Computed values

Compound & Symmetry & Functional & Remark & Energy of mixing from PdF4 and PtF4 in the I41md structure [meV/atom] \\
\hline
PdPtF8 & Imm2 & HSE06 hybrid DFT & doubtful: the cell and its end members may not have kept one structure & -3.079 \\